Computed values

Crystal  Space group  Theory  Width of the hyperbolic region [eV]  Average interband ε₂ between 800 and 2500 nm
tetragonal Ca2CuAu3Ga4  P-4m2  r²SCAN  0.00  39